rhombohedral Pt2Te3 in No. 167 by r²SCAN => G-modulus 26 GPa, elastic modulus 72 GPa
orthorhombic indium tantalate in No. 65 by LDA => crystallographic density D_x 8.28 g/cc, energy relative to competing phases 50 meV/atom
orthorhombic Nb3Ru7O20 in No. 35 by r²SCAN => G-modulus 93 GPa, elastic modulus 245 GPa
(011)-oriented orthorhombic Ga2Os surface in No. 70 by r²SCAN => specific surface energy 1.84 J/m²
cubic Ru3TaC in No. 221 by PBEsol => crystallographic density D_x 12.81 g/cc, energy relative to competing phases 181 meV/atom, N(E_F) 0.66 per eV per atom
(10-11)-oriented rhombohedral Al8Mn5 surface by r²SCAN => specific surface energy 1.35 J/m²
Ba2Nb7H2O8 in I4/mmm by r²SCAN => bulk modulus B_0 95 GPa
hexagonal NiSr in No. 194 by r2SCAN+rVV10 (remark: the magnetic order is undecided) => total magnetic moment per atom 0.00 μB/atom
(110)-oriented monoclinic LiGdAg2Ir2S6O24 surface in No. 9 by r²SCAN (remark: perhaps lowered by a distortion) => specific surface energy 0.62 J/m²
orthorhombic AlY2O4I in No. 57 by r2SCAN+rVV10 => crystallographic density D_x 5.57 g/cc, energy relative to competing phases 141 meV/atom, cohesive energy 6.48 eV per atom
Ba2SrCaZr2Nb2O12 in R-3 by r²SCAN => total magnetic moment per atom 0.00 μB/atom
orthorhombic barium manganese fluoride in No. 36 by r2SCAN+U => G-modulus 24 GPa, elastic modulus 62 GPa
monoclinic cesium ditungstate in No. 14 by r²SCAN => formation energy -2.38 eV per atom
ZrTa2O7 in Cm by r²SCAN => depth of the in-gap state of the self-trapped hole 2.33 eV, energy gain upon hole self-trapping 0.93 eV
(012)-oriented orthorhombic Ga2Ba2Se5 surface in No. 61 by r2SCAN+rVV10 => specific surface energy 0.59 J/m²
orthorhombic Bi2PtBa6 in No. 71 by r2SCAN+rVV10 => largest local moment 0.10 Bohr magnetons, magnetization 0.00 T, absolute spin polarisation at the Fermi level 0.00 %
orthorhombic IrNi3La4 in No. 44 by r²SCAN => crystallographic density D_x 8.25 g/cc, energy relative to competing phases 20 meV/atom, cohesive energy 5.01 eV per atom, N(E_F) 0.72 per eV per atom
Ba2PdH4 in Pnma, (210) surface by r2SCAN+rVV10 => specific surface energy 0.68 J/m²
La2Si2O7 in C2/m by r2SCAN+U ΔSCF, scaled to measurement => est. first 4f-to-5d transition energy of Ce(III) in absorption 3.46 eV
(011)-oriented monoclinic InMg8Ag15Ge8Se32 surface in No. 3 by r²SCAN => specific surface energy 0.39 J/m²
monoclinic In2CdMgI6 in No. 11 by HSE06 => theoretical energy band gap 2.37 eV
Ba6SrAgSn8O24 in Amm2 by r2SCANh => theoretical energy band gap 1.62 eV
tetragonal Au2W2Ta3 in No. 139 by r²SCAN => crystallographic density D_x 18.13 g/cc, energy relative to competing phases 15 meV/atom, cohesive energy 6.80 eV per atom, N(E_F) 0.45 per eV per atom
CsHf4N5 in R-3m by r²SCAN => theoretical energy band gap 0.00 eV
tetragonal Al5Ag2Mn9 in No. 123 by r²SCAN (remark: the magnetic order is undecided) => total magnetic moment per atom 0.00 μB/atom
MgGa3SnP5 in P1 by r²SCAN => G-modulus 43 GPa, elastic modulus 110 GPa
CaCoP in Pnma by r²SCAN => largest local moment 0.88 Bohr magnetons, magnetization 0.00 T, absolute spin polarisation at the Fermi level 0.00 %, energetic preference for ferromagnetism over the lowest-lying alternative ordering -14 meV per magnetic atom
Ti4CrC5 in I4/m by r²SCAN => formation energy -0.74 eV per atom
Rb2CuCl3 in Pnma by r²SCAN => formation energy -1.69 eV per atom
rhombohedral BiSiS3 in No. 148 by rev-vdW-DF2 => volume 24.3 Å³/atom
(11-20)-oriented rhombohedral Zr3N2 surface in No. 167 by r²SCAN => specific surface energy 2.36 J/m²
(001)-oriented tetragonal Ir4ThCsGe4 surface in No. 129 by r²SCAN => specific surface energy 0.33 J/m²